DFT results

AgNaSe<sub>4</sub>Y<sub>2</sub> (P2/m, No. 10) by DFT (r2SCAN) => smallest first-neighbour distance of silver 2.944 angstrom, maximum distance from Ag to its first-shell neighbors 2.979 angstrom
AgAsCl<sub>6</sub>Cs (C2, No. 5) by DFT (r2SCAN) => smallest first-neighbour distance of silver 2.448 angstrom, maximum distance from Ag to its first-shell neighbors 2.497 angstrom